Calculated properties

Calculations on cubic CaAgRhH6 (space group F-43m) with r2SCAN yield a length of lattice vector a of 7.012 angstrom, a crystallographic density D_x of 4.950 g/cm3 and a nearest-neighbor distance averaged over all atoms of 1.836 angstrom.

With r2SCAN, we obtain for cubic Ba2TiSnO6 (space group Fm-3m) (at 6 gigapascals) a length of lattice vector a of 8.043 angstrom, a crystallographic density D_x of 6.857 g/cm3, a nearest-neighbor distance averaged over all atoms of 2.149 angstrom, a shortest center-to-vertex distance in the Ti coordination polyhedron of 1.964 angstrom, a maximum distance from Ti to its first-shell neighbors of 1.964 angstrom and a volume change of -3.240 %.

With r2SCAN, we obtain for rhombohedral ordered In0.875Al0.125As (space group R3m) a length of lattice vector a of 4.281 angstrom, a unit-cell parameter c of 83.94 angstrom, a crystallographic density D_x of 5.347 g/cm3 and a nearest-neighbor distance averaged over all atoms of 2.605 angstrom.

With r2SCAN, we obtain for orthorhombic CdB2O4 (space group Cccm) a length of lattice vector a of 4.035 angstrom, a b lattice parameter of 8.060 angstrom, a unit-cell parameter c of 8.074 angstrom, a crystallographic density D_x of 5.009 g/cm3, a nearest-neighbor distance averaged over all atoms of 1.605 angstrom and a shortest center-to-vertex distance in the B coordination polyhedron of 1.463 angstrom.

With PBEsol, we obtain for trigonal MgGeSe2 (space group P-3m1) a length of lattice vector a of 3.900 angstrom, a unit-cell parameter c of 6.523 angstrom, a crystallographic density D_x of 4.925 g/cm3 and a nearest-neighbor distance averaged over all atoms of 2.762 angstrom.

With r2SCAN, we obtain for tetragonal SrTiPt2Ga (space group I-4m2) (ε_biax = -1% in the (001) plane) a length of lattice vector a of 4.127 angstrom, a unit-cell parameter c of 11.70 angstrom, a crystallographic density D_x of 9.925 g/cm3, a nearest-neighbor distance averaged over all atoms of 2.713 angstrom, a shortest center-to-vertex distance in the Ga coordination polyhedron of 2.586 angstrom and a maximum distance from Ga to its first-shell neighbors of 2.586 angstrom.

Calculations on Ti8Fe2ZnCd (space group I4/mmm) (+0.75% uniaxial strain along [001]) with r2SCAN yield a length of lattice vector a of 4.169 angstrom, a unit-cell parameter c of 21.61 angstrom, a crystallographic density D_x of 5.945 g/cm3, a nearest-neighbor distance averaged over all atoms of 2.701 angstrom, a shortest center-to-vertex distance in the Fe coordination polyhedron of 2.552 angstrom and a maximum distance from Fe to its first-shell neighbors of 2.554 angstrom.

Calculations on cubic Ba6ZrO8 (space group Fm-3m) with r2SCAN yield a length of lattice vector a of 10.77 angstrom, a crystallographic density D_x of 5.543 g/cm3 and a nearest-neighbor distance averaged over all atoms of 2.445 angstrom.

With r2SCAN+D3(BJ), we obtain for orthorhombic VNO2F6 (space group Cmmm) (at 3 gigapascals) a length of lattice vector a of 6.594 angstrom, a unit-cell parameter c of 5.320 angstrom, a crystallographic density D_x of 3.166 g/cm3 and a nearest-neighbor distance averaged over all atoms of 1.576 angstrom.

Calculations on monoclinic Zn3SSeTe (space group Cm) with r2SCAN yield a length of lattice vector a of 13.42 angstrom, a b lattice parameter of 4.053 angstrom, a unit-cell parameter c of 5.703 angstrom, a crystallographic density D_x of 5.141 g/cm3, a nearest-neighbor distance averaged over all atoms of 2.411 angstrom and a mean separation ⟨d⟩ between zinc and its 4 closest neighbors of 2.482 angstrom.

Calculations on trigonal ordered TiS1.25Te0.75 (space group P3m1) with r2SCAN+rVV10 yield a length of lattice vector a of 3.530 angstrom, a unit-cell parameter c of 25.07 angstrom, a crystallographic density D_x of 4.509 g/cm3 and a nearest-neighbor distance averaged over all atoms of 2.536 angstrom.

Experimentally, CoSi (P213) has a = 4.447 Å (FeSi type (B20), X-ray diffraction) and a density of 6.56 g/cm³ (300 K). With r2SCAN, we obtain for B20 CoSi (space group P213) a length of lattice vector a of 4.383 angstrom, a crystallographic density D_x of 6.864 g/cm3 and a nearest-neighbor distance averaged over all atoms of 2.293 angstrom.